## InAlO3 [No. 161], uniaxial strain ∥ [1-100]: +1.5%, transverse dimensions constant
GGA-PBEsol results
strain energy: 2.383 meV atom⁻¹
uniaxial stress (tension positive): 5.399 GPa

## DyTlSeTe [No. 160]
MACE-MPA-0 (machine-learned potential) results
lowest optical-branch frequency at the BZ center (negative for an imaginary mode): 37.87 cm^-1

## SnSi5C4Ge2 [No. 156]
GGA-PBEsol results
mean density of states in a window of roughly ±0.4 eV centred on EF: 0.185 states/eV per atom

## PdIrGe [No. 194], P = 8 GPa
PET-MAD-S 1.6 (machine-learned potential) results
cell volume per atom: 14.0 Å3/atom

## SnSi3CGe3 [No. 8], -1.5% (010) biaxial strain
PET-OMAD-S (machine-learned potential) results
cell volume per atom: 19.0 Å3/atom

## HfTi3AlN3 [No. 164], +1% strain applied along the [0001] axis
CHGNet 0.3.0 (machine-learned potential) results
cell volume per atom: 12.1 Å3/atom

## Fe3MnB2 [Fmm2]
GGA-PBE results
total magnetic moment per atom: 1.06 μ_B/atom

## SnSi5 [No. 11], +2% (001) biaxial strain
GGA-PBEsol results
remark: doubtful: the gap is so narrow that the bands may be inverted
orientationally averaged effective hole mass (harmonic average): 0.227 m_0